First-principles data

Task: estimate the HSE06 result for SrGeSO$_6$ [P312].
Answer: computed band gap E$_g$ 5.74 eV

Q: What does PBEsol0 give for Li$_2$MgGeTe$_4$ [I$\bar{4}$]?
A: The computed band gap E$_g$ is 2.58 eV.